Calculated properties

2H-MoSe2 (P63/mmc) with Cl on 1% of the Se sites (3.2×10²⁰ cm⁻³), bulk layered crystal, periodic array of neutral dopants, at the undoped r2SCAN+rVV10 lattice, site symmetry 3m | r²SCAN on r²SCAN+rVV10 geometries (remark: the same calculation in HSE06 missed its lab check; another form is close in energy, and other methods may prefer it) | Δm*_opt/m*_opt due to SOC (rigid-band undoped host, same electron count): 0.0 %
amorphous mixed oxide of indium, gallium and zinc in the atomic proportions 2:3:1, O atom (bonded to 1 In and 2 Ga; 2.30 Å from the defect) at interstitial H (charge +1; as a hydroxyl; nearest metals Ga at 2.4 Å, In at 2.5 Å, Ga at 2.5 Å, Ga at 2.8 Å and Ga at 3.0 Å) | r²SCAN (remark: such values missed their lab check; a learned potential made the glass; includes a lasting rearrangement of the glass) | electric quadrupole coupling constant C_Q of the O-17 nucleus: 5.37 MHz | electric-field-gradient (EFG) asymmetry η: 0.35
Cl/Cu(100) at a coverage of 3.9 atoms/nm², recoil ejection of Cu from the surface, outward normal kick of 5.417 eV, Cu site with 8 Cu-Cu and 1 Cu-Cl bonds to the surface, 1.69 Å down from the uppermost atom, 1.01 nm² surface cell at 0 K, one trajectory | r²SCAN molecular dynamics | net upward shift of the copper atom 14.24 fs into the trajectory: 0.57 Å | net upward shift of the copper atom 26.28 fs into the trajectory: 1.01 Å | net upward shift of the copper atom 42.24 fs into the trajectory: 1.54 Å | net upward shift of the copper atom 60.02 fs into the trajectory: 2.05 Å | net upward shift of the copper atom 80.7 fs into the trajectory: 2.55 Å | net upward shift of the copper atom 105.93 fs into the trajectory: 3.05 Å
amorphous In-Ga-Zn oxide (In:Ga:Zn = 3:2:1), O atom (neighbours In at 2.18 Å (which has 5 O), In at 2.26 Å (6 O), In at 2.28 Å (6 O), In at 2.32 Å (5 O); 2.53 Å from the defect) at an O vacancy (charge +2; the missing O was bonded to 4 In; nearest metals In at 2.3 Å, In at 2.4 Å, In at 2.6 Å, In at 2.7 Å and Ga at 3.3 Å), 1 eV broadening, energy scale calibrated to ZnO's measured peak | r²SCAN with half a core hole (remark: not checked against measurements; a learned potential made the glass; the structure isn't a minimum in HSE06) | absolute height of the 1st of 3 peaks in the oxygen K-edge absorption spectrum: 1.06 Mb | peak absorption cross section at the oxygen K edge (2nd peak out of 3): 0.68 Mb | oxygen K-edge X-ray absorption cross section at peak 3 of 3: 0.94 Mb
rhombohedral perovskite LaAlO3, Si-on-La substitution (Si_La) | r²SCAN | nearest-neighbour Si–O distance, charge state +1: 1.72 Å | off-center displacement of Si (charge state +1): 1.25 Å | nearest-neighbour Si–O distance, charge state -1: 1.85 Å | off-center displacement of Si (charge state -1): 0.77 Å
anatase TiO2 (101) (bulk I41/amd, free-standing slab, 6 cation layers), 2×1 lateral cell (39 Å²), no adsorbates, 1 substitutional Ca at Ti sites and 1 V_O, dopants in the subsurface cation layer | r²SCAN on r²SCAN+rVV10 geometries (remark: not checked against measurements) | solution energy (taking up rock-salt CaO and giving off rutile TiO2): 1.350 eV per Ca | change in vacuum-level offset upon doping (face nearer the dopants minus far face): -0.04 eV
alpha-cristobalite SiO2 (101) surface carrying 4.9 × 10¹⁴ single silanols/cm², band of the Si-O stretch of OH bonded to Si (one mode per cell) at the reacting site after the step O-SiMe3* + MgCp2 → O-Mg(C5H5)* + Si(C5H5)Me3 (earlier: SiMe3(NMe2) binds at O-H and loses NMe2 as HNMe2), cell area 1.6 nm² | r²SCAN+rVV10 (remark: the product may have lower forms) | avg. bond length (stretching bonds): 1.629 Å | longitudinal Cartesian force constant between the bonded atoms: 26.2 eV/Å²
bare Ta(110), Cl atom (in ClSi; bonded to Si) of reacted Si2Cl6 (split into ClSi (on Ta), 5 × Cl (on Ta) and Si (on Ta)), coverage 0.81 per nm² | r²SCAN+rVV10 (remark: other products may be lower) | chlorine–silicon bond length: 2.07 Å | perpendicular height above the outermost heavy atom of the adsorbate-free substrate: 3.8 Å
gaseous SeH(OMe), name: hydrido(methoxo)selenium | binary-encounter-Bethe (BEB) theory on Hartree-Fock orbitals with an ωB97M-V threshold (remark: this method missed its lab check) | peak total electron-impact ionisation cross-section: 8.53 Å²
SiCl(CH2)(CH3)2 + NH3 abstraction channel of the gas-phase SiCl(CH3)3 + NH2 reaction | PBE0-D3(BJ)//ωB97X-D3(BJ) (remark: the same calculation in ωB97M-V missed its lab check on activation energies) | enthalpy of activation at 298 K (doublet pathway, from separated reactants): 17.2 kJ mol⁻¹
amorphous In-Ga-Zn oxide (In:Ga:Zn = 1:2:1), Zn atom (neighbours O at 1.98, 1.98, 2.00 and 2.01 Å; nearest metal Ga at 2.79 Å), defect-free, quenched sample 6 | r²SCAN (remark: not checked against measurements; a learned potential made the glass) | initial-state ΔBE(Zn 1s) vs. the Zn mean in the defect-free film: 0.02 eV
monolayer HfOF2 (NbOI2 type), after relaxation of an initially polar structure | r²SCAN+rVV10 (remark: not checked against measurements; it has no polar well; another form is lower than the polar one) | valence-band maximum (VBM) at Γ vs. vacuum above the slab: -7.061 eV | energy of the conduction band bottom at the zone centre with the top-side vacuum level set to zero: -2.861 eV
AlAs, Cr-on-Al substitution (Cr_Al), total magnetic moment 3 μB for q = 0 and 4 μB for q = -1 | HSE06 + one-dimensional multiphonon theory (remark: from an extrapolated curve; other routes probably dominate; such values missed their lab check badly, and real capture can be far faster) | hole trapping cross-section at 300 K, direct multiphonon mechanism, trap charge -1 before capture: 2e-23 cm² | hole trapping cross-section at 450 K, direct multiphonon mechanism, trap charge -1 before capture: 1.5e-21 cm² | hole capture coefficient C_p at 300 K by direct multiphonon capture, initial charge state -1: 2.4e-16 cm³/s | E_a of the hole-capture cross-section σ_p(T) around 300 K (initial charge state q = -1): 0.27 eV
amorphous Ga-Zn oxide (Ga:Zn = 1:1), O atom (bonded to 2 Ga and 2 Zn; 3.03 Å from the defect) at an O vacancy holding one H (charge +1; as H on metal; the missing O was bonded to 1 Ga and 2 Zn; nearest metals Zn at 1.6 Å, Zn at 1.9 Å, Ga at 2.8 Å, Ga at 3.2 Å and Ga at 3.4 Å) | LAK on r²SCAN geometries (remark: such values missed their lab check; a learned potential made the glass; includes a lasting rearrangement of the glass; the sign means little, as η is near 1) | electric quadrupole coupling constant C_Q of the O-17 nucleus: 2.91 MHz
the transition state of the gas-phase abstraction Si(OCH3)4 + O → Si(OCH2)(OCH3)3 + OH, triplet path | ωB97X-D3(BJ) | C···H separation in the bond undergoing cleavage: 1.23 Å | bond order (Mayer) of the C–H bond undergoing cleavage: 0.69 | r(O–H) for the bond being formed: 1.32 Å | Mayer bond order between the bond-forming O and H atoms: 0.38
ruthenium incorporated on aluminum sites at the Σ9 symmetric tilt GB (plane (221), rotation axis [1-10]) in CsCl-type NiAl, solute coverage 1.35 atoms/nm² | r²SCAN (remark: a lower structure may exist) | nearest-neighbour Ru–Al spacing (minimum): 2.51 Å | nearest-neighbour Ru–Ni spacing (minimum): 2.56 Å | Q_Bader of solute Ru: -1.70 e | extra boundary-normal displacement of the grains compared with the clean boundary (positive = expansion): -0.04 Å